Calculated properties

At the ωB97X-D3(BJ) level, gas-phase ligand exchange between TaH3Br2 and BH3 to form TaH4Br and BH2Br shows a length of the newly formed Ta–H bond in the first product of 1.76 Å, a Mayer bond index for the Ta-H bond formed in the first product of 0.97, a Hirshfeld partial charge on the Ta atom of the first product of 0.56 e, a B-Br distance (new bond, second product) of 1.89 Å, a B-Br Mayer BO (bond formed, product 2) of 1.34 and a Hirshfeld partial charge q(B) in the second product of 0.15 e.